HSE06 predicts that Cd4Mg2SSe3Te2 (P1) (remark: doubtful: it includes the strain energy of another functional's geometry) has an energy of mixing from MgCd2S2Te and MgCd2Se2Te in the Imm2 structure of 1.400 meV/atom.